Calculated properties

ReW2O9 (P-3m1, trigonal) by LDA → D(E) averaged from about 0.4 eV below to about 0.4 eV above EF 0.137 states/eV per atom, ΔE_mix vs. Pm-3m ReO3 and Pm-3m WO3 -2.438 meV atom⁻¹
vacancy-ordered double perovskite Rb2WCl6 by SCAN (remark: doubtful: the average over energy may be far from the value at the Fermi level itself, and can even change the other way) → D(E) averaged from about 0.4 eV below to about 0.4 eV above EF 0.777 states/eV per atom
ZrTi2C3 (P-3m1, trigonal), C-site B (next to 3 Ti and 3 Zr), substitution level 1/12 by SCAN → D(E) averaged from about 0.4 eV below to about 0.4 eV above EF 0.174 states/eV per atom
TiRuIr2O8 (Pmmm), F substituting for O (next to 2 Ir and 1 Ru), 1 in 16 by PBE (remark: doubtful: the average over energy may be far from the value at the Fermi level itself, and can even change the other way) → D(E) averaged from about 0.4 eV below to about 0.4 eV above EF 0.521 states/eV per atom
TiIrO4 (I-4m2), neutral Ti vacancy, 30-atom cell by PBE → D(E) averaged from about 0.4 eV below to about 0.4 eV above EF 0.582 states/eV per atom
ordered Ta0.6Nb0.4C (R-3m, rhombohedral) by LDA → D(E) averaged from about 0.4 eV below to about 0.4 eV above EF 0.332 states/eV per atom
WTaTe4 (P-6m2) by LAK → D(E) averaged from about 0.4 eV below to about 0.4 eV above EF 0.394 states/eV per atom
L12 Fe3Pt by PBEsol → D(E) averaged from about 0.4 eV below to about 0.4 eV above EF 1.130 states/eV per atom, spin polarization near EF -47.49 %, largest single-site spin moment (m_max) 2.666 Bohr magnetons [experimental value: ordered moment = 2.7 μB (ordered fcc, for Fe)]
B1 scandium arsenide, neutral Sc-on-As antisite, supercell size: 32 atoms by r2SCAN → D(E) averaged from about 0.4 eV below to about 0.4 eV above EF 0.308 states/eV per atom
BaNb3O6 (Cm, monoclinic), neutral O vacancy defect, supercell size: 30 atoms by PBEsol → D(E) averaged from about 0.4 eV below to about 0.4 eV above EF 0.447 states/eV per atom
Ta2WVP4 (P3m1, trigonal) by WC → D(E) averaged from about 0.4 eV below to about 0.4 eV above EF 0.316 states/eV per atom
Ru (Fm-3m), neutral C interstitial, 27-atom cell by AM05 → D(E) averaged from about 0.4 eV below to about 0.4 eV above EF 0.925 states/eV per atom
Pt3Au2Ag (Amm2, orthorhombic), neutral Au vacancy defect (site 1 of 2), supercell size: 36 atoms by PBEsol → D(E) averaged from about 0.4 eV below to about 0.4 eV above EF 0.574 states/eV per atom
TaMoS2Te2 (P-6m2, hexagonal), Te-site Br, substitution level 1/8 by PBE → D(E) averaged from about 0.4 eV below to about 0.4 eV above EF 0.441 states/eV per atom
HfTiVN3 (P3m1), O substituting for N (next to 3 Hf and 3 Ti), 8.33% O by r2SCAN → D(E) averaged from about 0.4 eV below to about 0.4 eV above EF 0.488 states/eV per atom
Cu7Ni5Al4 (P-43m, cubic) by PBE → D(E) averaged from about 0.4 eV below to about 0.4 eV above EF 0.443 states/eV per atom, ΔE_mix vs. Fm-3m Cu3Al and Fm-3m Ni3Al -37.88 meV atom⁻¹
Ta2NbN3 (Pmm2, orthorhombic) by PBEsol (remark: doubtful) → D(E) averaged from about 0.4 eV below to about 0.4 eV above EF 0.119 states/eV per atom
NbWS4 (P-6m2), Br substituting for S (next to 3 Nb), 1 in 16 by PBE+D3(BJ) → D(E) averaged from about 0.4 eV below to about 0.4 eV above EF 0.277 states/eV per atom
WAl12 (Im-3, cubic) by rSCAN → D(E) averaged from about 0.4 eV below to about 0.4 eV above EF 0.308 states/eV per atom
Heusler Ni2MnSn by PBE → D(E) averaged from about 0.4 eV below to about 0.4 eV above EF 0.645 states/eV per atom, spin polarization near EF -25.95 %, largest single-site spin moment (m_max) 3.365 Bohr magnetons
ordered HfSe0.5Te1.5 (P3m1, trigonal) by SCAN → D(E) averaged from about 0.4 eV below to about 0.4 eV above EF 0.274 states/eV per atom
WN (P63mc), (10-10) surface, 10.0 Å film by PBEsol → D(E) averaged from about 0.4 eV below to about 0.4 eV above EF 0.604 states/eV per atom
AgAuNi4Sn4 (Pm, monoclinic), Sn-site As (site 2 of 4), As doping level: 25% by LDA → D(E) averaged from about 0.4 eV below to about 0.4 eV above EF 0.397 states/eV per atom
ZrSnSe4 (C2/m, monoclinic) by LDA → D(E) averaged from about 0.4 eV below to about 0.4 eV above EF 0.287 states/eV per atom